YScSb (P4/nmm), (100) surface, 4.3 Å film | r2SCAN | mean distance to the nearest neighbour: 3.038 Å | distance between the film's outermost nuclei: 2.239 Å | shortest distance between two atoms: 3.036 Å
Sr3Cu2In4 (110) (C2/m), 12.9 Å film | r2SCAN | mean distance to the nearest neighbour: 2.896 Å | distance between the film's outermost nuclei: 11.37 Å | shortest distance between two atoms: 2.654 Å
Ni2PtF8, slab cut parallel to the (001) plane, about 8 Å thick (on the ordered crystal's own axes), with Cl for the outermost F | PBEsol | mean distance to the nearest neighbour: 2.039 Å | height between the outermost atoms: 9.239 Å | distance from a replaced site to the nearest atom of the rest of the film: 2.207 Å
Co2Zn2Ga (100) (P4/mbm), 5.9 Å film | PBEsol | mean distance to the nearest neighbour: 2.322 Å | distance between the film's outermost nuclei: 4.411 Å | shortest distance between two atoms: 2.216 Å